HgI2Br8 in C2/m
functional: r2SCAN+rVV10
field gradient Vzz (I): -107 ×10²¹ V/m²
field gradient's asymmetry (I): 0.09
quadrupole coupling size (I): 1777 MHz
highest NQR line (I): 532 MHz

Ca₂MgNpO₆ in P2₁/c
functional: r2SCAN+U
field gradient Vzz (Ca): -2.43 ×10²¹ V/m²
field gradient's asymmetry (Ca): 0.51
quadrupole coupling size (Ca): 2.40 MHz
highest NQR line (Ca): 0.501 MHz
field gradient Vzz (Mg): 0.28 ×10²¹ V/m²
field gradient's asymmetry (Mg): 0.40

KCuPdO₂ in Imma
functional: r²SCAN
field gradient Vzz (K): 2.30 ×10²¹ V/m²
field gradient's asymmetry (K): 0.44
quadrupole coupling size (K): 3.35 MHz
highest NQR line (K): 1.73 MHz
field gradient Vzz (Cu): -9.28 ×10²¹ V/m²
field gradient's asymmetry (Cu): 0.43

Hg₃NbF₆ in P-31m
functional: r2SCAN+rVV10
field gradient Vzz (Nb): -2.84 ×10²¹ V/m²
field gradient's asymmetry (Nb): 0.00
quadrupole coupling size (Nb): 22.0 MHz
highest NQR line (Nb): 3.67 MHz
field gradient Vzz (F): 3.49 ×10²¹ V/m²
field gradient's asymmetry (F): 0.26

Ti5AgAl4 in P4/mmm
functional: r²SCAN
field gradient Vzz (Ag): -7.32 ×10²¹ V/m²
field gradient's asymmetry (Ag): 0.04

BaLa₂Ni₄Ga₂ in C2/m
functional: r²SCAN
field gradient Vzz (Ba): -19.7 ×10²¹ V/m²
field gradient's asymmetry (Ba): 0.26
quadrupole coupling size (Ba): 112 MHz
highest NQR line (Ba): 56.8 MHz
field gradient Vzz (La): 9.54 ×10²¹ V/m²
field gradient's asymmetry (La): 0.68

C₆H₈Cl₃NO in P2₁/c
functional: r2SCAN+rVV10
field gradient Vzz (O): -14.2 ×10²¹ V/m²
field gradient's asymmetry (O): 0.74
quadrupole coupling size (O): 8.77 MHz
highest NQR line (O): 2.42 MHz
field gradient Vzz (N): 3.34 ×10²¹ V/m²
field gradient's asymmetry (N): 0.54

TlCoCl₃ in P6₃/mmc
functional: r2SCAN+U
field gradient Vzz (Tl): 4.85 ×10²¹ V/m²
field gradient's asymmetry (Tl): 0.00
field gradient Vzz (Co): 8.60 ×10²¹ V/m²
field gradient's asymmetry (Co): 0.00
quadrupole coupling size (Co): 87.3 MHz
highest NQR line (Co): 18.7 MHz